{"compound": "LaAuO", "space_group": "P4/nmm", "system": "(101) surface, 14.1 Å film", "method": "GGA-PBEsol", "ionization potential [eV]": 4.11}
{"compound": "HgZnSe2", "space_group": "Cm", "system": "(010) face, 6.2 Å thin film", "method": "PET-MAD-S 1.6 (machine-learned potential)", "surface energy γ [J/m²]": 0.34}
{"compound": "V2Te3", "space_group": "C2/m", "system": "two-dimensional crystal, 1 ML", "method": "rVV10", "heat of formation [eV per atom]": -0.14}
{"compound": "Pd5SnSe", "space_group": "P4/mmm", "system": "neutral antisite Se on the Pd sublattice (12-fold site), pure-element reservoirs, 28-atom supercell", "method": "PET-OMat-S (machine-learned potential)", "formation energy [eV]": 1.41}
{"compound": "Y2RhNiAl", "system": "(100)-cut slab, film thickness ~8 Å, plane indexed on the ordered lattice, Zn replacing the outermost Al atoms", "method": "r²SCAN", "work function [eV]": 3.44}
{"compound": "HfTi4W", "space_group": "Cmmm", "method": "r²SCAN", "crystal density [g cm⁻³]": 8.555, "mean NN distance [Å]": 2.751, "length of lattice vector a [Å]": 4.677, "unit-cell edge length b [Å]": 14.35, "lattice constant c [Å]": 3.203, "average distance between Ti and its 12 nearest neighbours [Å]": 2.973}
{"compound": "Lu2S2Te", "space_group": "Immm", "system": "(010) face, 7.8 Å thin film", "method": "r²SCAN", "ionization potential [eV]": 5.63}
{"compound": "Ta2Mo", "space_group": "I4/mmm", "system": "(110) face, 9.1 Å thin film", "method": "DFT-LDA", "remark": "doubtful: it includes the strain energy of another functional's geometry", "surface energy γ [J/m²]": 3.06}